Formula & Space group & System & Method & Remark & Orbital magnetoresistance with the field perpendicular to the current (three-axis average, field × mean free path = 100 T nm) [%] & Orbital magnetoresistance with the field perpendicular to the current (three-axis average, field × mean free path = 1000 T nm) [%] & Orbital contribution to the longitudinal magnetoresistance at Bλ = 100 T nm, averaged over x, y and z [%] & Orbital contribution to the longitudinal magnetoresistance at Bλ = 1000 T nm, averaged over x, y and z [%] \\
\hline
CoGa$_3$ & P4$_2$/mnm, no. 136 & crystal structure from r2SCAN & r²SCAN + Boltzmann transport with a constant mean free path & not checked against measurements & 2.3 & 72 & 1.8 & 39 \\
LuNiSi$_2$ & Cmcm, no. 63 & DFT-r2SCAN optimised structure, a$_0$ < c$_0$ < b$_0$ & r²SCAN with spin–orbit coupling + Boltzmann transport with a constant mean free path & not checked against measurements & 1.8 & 45 & 0.75 & 16 \\